First-principles data

At the DFT-r2SCAN level, AlN (P63mc) with S on 6.25% of the N sites (3.0×10²¹ cm⁻³) (periodic array of neutral dopants, at the undoped r2SCAN lattice, site symmetry 3m) (remark: not checked against measurements) shows a mean bond distance between the sulfur atom and its first neighbours of 2.223 Å, a shortest S nearest-neighbor distance of 2.218 Å, a max. S NN distance of 2.237 Å, a S offset from the regular lattice position of 0.01 Å, a magnetic moment per impurity atom of 1 μ_B and a mean radius R_1 of the replaced atom's first coordination shell in the dopant-free host of 1.891 Å.
At the DFT-r2SCAN level, Sb-site-doped AlSb (F-43m) with 2.7×10²⁰ S atoms per cm³ (1.56% of that sublattice) (ordered neutral dopants, undoped-host lattice (r2SCAN+rVV10), site sym. -43m) (remark: not checked against measurements) shows a mean bond distance between the sulfur atom and its first neighbours of 2.518 Å, a S offset from the regular lattice position of 0.00 Å and a mean radius R_1 of the replaced atom's first coordination shell in the dopant-free host of 2.667 Å.